First-principles data

Compound; Space group; Case; Functional; Remark; Result
orthorhombic Ta5Tl3; #65; -; PET-OMat-S (machine-learned potential); -; ΔHf 0.46 eV per atom
full-Heusler Co2FeAl; -; W on the Co site, 1 in 16; MACE-MPA-0 (machine-learned potential); -; substitution energy 1.85 eV
monoclinic ZnIn2Se3S; #8; -; B1WC; -; calculated band gap Eg 1.85 eV
monoclinic Ge3Bi2Te6; #8; I on the Te site (site 4 of 6), 1 in 18; r2SCAN+rVV10; -; "unit-cell edge length a 7.293 Å; lattice constant b 4.213 Å; c 22.06 Å; doped-site bond distance d_avg, averaged over the 6 nearest neighbours 3.413 Å; relative change in volume per atom 0.342 %"
orthorhombic Pt3B; #17; -; HSE03; -; mean density of states in a window of roughly ±0.4 eV centred on EF 0.368 states/eV per atom
Mo5B2As; I4/mcm; -; DFT-PBEsol; -; volume per atom 12.6 Å³ per atom
tetragonal SrRuFeGe2; #119; -; DFT-HSE06; -; calculated band gap Eg 0.00 eV
orthorhombic Rb2PdBrCl2I; #38; -; LAK; -; volume per atom 35.3 Å³ per atom
triclinic ordered Pd5Se0.5S0.5; #2; -; DFT-HSE06; doubtful: the cell and its end members may not have kept one structure; enthalpy of mixing ΔH_mix from the C2/m end members Pd5Se and Pd5S 1.293 meV/atom
tetragonal Ca2TiRh4As3; #115; neutral Rh antisite on the As site (5-fold site), 30-atom cell; DFT-HSE06; -; mean density of states in a window of roughly ±0.4 eV centred on EF 0.368 states/eV per atom
BaRuCoO5; C2/c; neutral O vacancy (site 1 of 3), 32-atom cell; DFT-r2SCAN; doubtful; "calculated widest DOS gap near the Fermi level EF 0.255 eV; calculated energy separation between the highest filled and lowest empty states 0.255 eV"
IrPt2Al3; I4/mmm; neutral Al vacancy (next to 4 Al, 2 Ir and 6 Pt), 24-atom cell; r2SCAN+D3(BJ)+SOC; -; mean density of states in a window of roughly ±0.4 eV centred on EF 0.217 states/eV per atom